Simulation summary

When a (010) film of CoPt3Ni3 (about 7 Å thick (on the ordered crystal's own axes)) is calculated with HSE, the calculated electronic band gap is 0.0 eV.